{"formula": "BaAgGe3", "sg": "I4mm", "xc": "vdW-DF-C09", "density of states within about 0.2 eV of the Fermi energy [states/eV per atom]": 0.227}
{"formula": "NbW2RuN4", "sg": "P3m1", "xc": "AM05", "density of states within about 0.2 eV of the Fermi energy [states/eV per atom]": 0.483}
{"formula": "ZnBaGe", "sg": "P63/mmc", "xc": "GGA-PBEsol", "density of states within about 0.2 eV of the Fermi energy [states/eV per atom]": 0.293}
{"formula": "VTe2", "sg": "P-3m1", "case": "applied [1-100]–[0001] shear of +3.6%", "xc": "HSE06+D3(BJ)", "density of states within about 0.2 eV of the Fermi energy [states/eV per atom]": 0.387, "spin polarization near E_F [%]": 44.83, "maximum atom-resolved spin moment [μB]": 1.827, "total energy per atom referenced to zero strain [meV per atom]": 2.310, "shear stress [GPa]": 0.827}
{"formula": "Ag3AuTi2", "sg": "P4mm", "xc": "HSE", "density of states within about 0.2 eV of the Fermi energy [states/eV per atom]": 0.331, "spin polarization near E_F [%]": 28.16, "maximum atom-resolved spin moment [μB]": 0.823}
{"formula": "Pb2PtCaO6", "sg": "Cmmm", "case": "at a pressure of 2.5 GPa", "xc": "r2SCAN+SOC", "remark": "doubtful", "density of states within about 0.2 eV of the Fermi energy [states/eV per atom]": 0.142}
{"formula": "AlW3Mo4", "sg": "Pmmm", "xc": "SOGGA", "density of states within about 0.2 eV of the Fermi energy [states/eV per atom]": 0.760}
{"formula": "W2NiCoAs4", "sg": "P-3m1", "xc": "rMS-RPBEl", "density of states within about 0.2 eV of the Fermi energy [states/eV per atom]": 0.342}
{"formula": "Nb2V", "sg": "I4/mmm", "xc": "r²SCAN", "density of states within about 0.2 eV of the Fermi energy [states/eV per atom]": 1.530, "mean carrier speed at the Fermi energy [10⁵ m/s]": 4.013}
{"formula": "Ni3C", "sg": "R-3c", "xc": "HSE", "density of states within about 0.2 eV of the Fermi energy [states/eV per atom]": 0.367}
{"formula": "Mg2La", "sg": "Fd-3m", "case": "on the lattice of Mg2Y", "xc": "GGA-PBEsol", "remark": "doubtful", "density of states within about 0.2 eV of the Fermi energy [states/eV per atom]": 0.866}
{"formula": "Mg2Ni4AsP3", "sg": "Amm2", "case": "+1.8% shear strain between [100] and [001]", "xc": "HSE", "density of states within about 0.2 eV of the Fermi energy [states/eV per atom]": 0.294, "total energy per atom referenced to zero strain [meV per atom]": 0.323, "shear stress [GPa]": 0.441}
{"formula": "BiY2O2", "sg": "I4/mmm", "case": "+1.5% strain applied along the [100] axis", "xc": "GGA-PBEsol", "density of states within about 0.2 eV of the Fermi energy [states/eV per atom]": 0.121, "σ_uniaxial (tensile > 0) [GPa]": 1.094}
{"formula": "Al3Rh2W", "sg": "P4/mmm", "xc": "DFT-LDA", "density of states within about 0.2 eV of the Fermi energy [states/eV per atom]": 0.641}
{"formula": "FeV2NbTi2", "sg": "C2/m", "xc": "r2SCAN+rVV10", "remark": "doubtful: the average over energy may be far from the value at the Fermi level itself, and can even change the other way", "density of states within about 0.2 eV of the Fermi energy [states/eV per atom]": 0.778}
{"formula": "MoP2", "sg": "Cmc21", "case": "+2% biaxial strain in the (100) plane, other dimensions held", "xc": "vdW-DF3-opt1", "density of states within about 0.2 eV of the Fermi energy [states/eV per atom]": 0.171, "total energy per atom referenced to zero strain [meV per atom]": 16.00, "average in-plane stress (tensile positive) [GPa]": 8.329}